Calculated properties

r²SCAN gives the (100) surface of CoAu2Zn5 (I4/mmm, no. 139) (7.9 Å film) a mean distance to the nearest neighbour of 2.505 Å, a distance between the film's outermost nuclei of 6.176 Å and a shortest distance between two atoms of 2.418 Å.

PET-MAD-S 1.6 (machine-learned potential) predicts that Sb substituting for Ge (site 3 of 4) in Ge7Si3 (I-4m2) (1 in 21) has a substitution energy of 0.78 eV.

rMS-RPBEl gives Ge substituting for Ga (4-fold site) in Ca2AgGa3Al4 (C222) (1 in 9) a density of states within about 0.4 eV of the Fermi level of 0.266 states/eV per atom.

HSE gives Ge substituting for Si (next to 2 Fe and 7 Zr) in Zr3Fe2Si3 (Cmcm) (1 in 18) a substitution energy of 0.17 eV.

HSE predicts that an Al_Fe^{×} center in BaFeAl3 (Pm-3m, no. 221) (35-atom cell, from the pure elements) (remark: doubtful: it includes the strain energy of another functional's geometry) has a formation energy of 1.17 eV.

HSE gives a S_As center (site 1 of 2) in CaAsSe3 (P1, no. 1) (1 in 6) (remark: doubtful: it includes the strain energy of another functional's geometry) a substitution energy of 1.44 eV.

GGA-PBEsol predicts that Sc8Te3S5Se2 (P1, no. 1) has a density of states within about 0.4 eV of the Fermi level of 0.437 states/eV per atom and an energy of mixing from Sc4Te4Se and Sc4S4Se in the C2/m structure of 32.99 meV/atom.

HSE gives a H_i^{×} center in ScRhIn5 (P4/mmm, no. 123) (28-atom cell) a density of states within about 0.4 eV of the Fermi level of 0.270 states/eV per atom.

HSE predicts that the (001) surface of ZrIr2Si (Cmcm) (6.9 Å film) has a calculated band gap of 0.00 eV.

r2SCAN+rVV10 gives a N_O center (site 2 of 4) in TeSO4 (Cc, no. 9) (1 in 16) a net spin moment of the cell of 1 μB and a largest spin moment on one atom of 0.188 μB.

GGA-PBEsol predicts that Ba3Hf2ZrP6 (C2/m) has a density of states within about 0.4 eV of the Fermi level of 0.228 states/eV per atom, a shear modulus (Hill average) of 45.19 GPa, a Young's modulus (Hill average) of 113.5 GPa, a highest zone-centre vibration of the computed cell of 315.4 cm⁻¹, an energy of mixing from BaZrP2 and BaHfP2 in the R-3m structure of 0.347 meV/atom and a Poisson's ratio (Hill average) of 0.256.

HISS gives the (001) surface of pyrite-type GeN2 (Pa-3, no. 205) (4.7 Å film) an ionization energy of 6.03 eV.